Calculations on Ba3CdSn4O12 (Pmm2) (same cell size and shape as Ba3SrSn4O12) with HSE06@PBE yield a computed E_gap of 2.4 eV.

With rSCAN, we obtain for La2ScAlO6 (P-6m2) a computed E_g^dir of 3.781 eV.

With MACE-MPA-0 (machine-learned potential), we obtain for Ir2Cu3Al3 (P-6m2) a min. optical phonon freq. at Γ (imag. as negative) of -37.14 cm^-1.

Calculations on cubic RbPbBr3 (Pm-3m) (at 4 GPa) with MACE-MPA-0 (machine-learned potential) yield an average volume per atom of 37 Å³ per atom.

With PET-OMat-S (machine-learned potential), we obtain for RuPdNiSi6 (Imm2) a K_0 of 145 GPa.

With GGA-PBEsol, we obtain for ScBiAl2O6 (P-3m1) a ΔE_f of -2.7 eV/atom.

With GGA-PBEsol, we obtain for LaLuAl2O6 (P-3m1) a min. optical phonon freq. at Γ (imag. as negative) of 85.24 cm^-1.

With PBE+U, we obtain for NaCr4Co3O12 (Im-3) a ΔE_f of -1.8 eV/atom.